Computed values

At the r2SCAN+rVV10 level, hexagonal CrCl$_{3}$ (No. 193) shows a largest atomic moment of 2.63 μB, a magnetisation of 0.00 T and a lead of parallel spins over the best other order of -73 meV per magnetic atom. In experiments on CrCl3 (phase not stated), the saturation magnetisation is 0.387 T. In experiments on CrCl3 (vacancy-ordered CdCl2 type), the ordered moment is 3 μB (for Cr).

At the r2SCAN+rVV10 level, tetragonal Th$_{2}$O$_{2}$Te (No. 139) shows a net magnetic moment of 0.07 μB/atom.

At the r2SCAN+rVV10 level, rhombohedral Na$_{5}$CaSnSb (No. 160) shows a calculated Kane energy of the transition across the least direct gap of 0.27 eV and a calculated height of the onset of absorption above the band gap of 0.26 eV.

At the DFT (r2SCAN) level, Al2Si5P3 (I-4m2) shows a density of 2.39 g/cm³, an energy above competing phases of 85 meV/atom, a cohesive energy of 4.32 eV/atom and a states at Fermi level of 0.21 per eV per atom.

At the DFT (r2SCAN) level, LiW3O9 (P-3m1) shows a spin polarisation of the current, negative for the minority spin of 0.0 %, a lowest plasma frequency of any direction of 4.13 eV, a highest plasma frequency of any direction of 4.14 eV, a resistivity times mean free path of 23.0 10⁻¹⁶ Ω m², a resistivity times mean free path, along the best axis of 22.9 10⁻¹⁶ Ω m² and a resistivity times mean free path, along the worst axis of 23.2 10⁻¹⁶ Ω m².

According to r2SCAN+D4, P-AuBr has a hole mass in the heaviest direction of 12.86 mₑ, a density-of-states mass of the holes of 2.20 mₑ, a holes' distance to the next band at their edge of 0.00 eV and a holes' least distance to the next band, among the states near their edge of 0.00 eV.

According to DFT (r2SCAN), KLaSn2O6 (Pmn21) has a calculated band gap of 2.49 eV.

According to hybrid DFT (HSE06), hexagonal RbGe$_{3}$NbO$_{9}$ (No. 188) has a calculated band gap of 5.17 eV.